| crystal | space group | functional | result |
|---|---|---|---|
| NpNa2K2O4 | C2/m | r²SCAN+U | Js 0.22 T |
| Co4RhPt3 | C2/m | r²SCAN | Js 1.07 T; DOS spin polarization at EF -47 % |